Q: What does r²SCAN give for the Σ3 (111)[1-10] symmetric tilt CSL boundary in CsCl-type NiAl with Al substituted by Ag (0.57 nm² per solute atom) (remark: not checked against measurements)?
A: The ΔE_seg for the lowest-energy segregation site, bulk NiAl substitutional reference (negative = attractive) is -0.39 eV.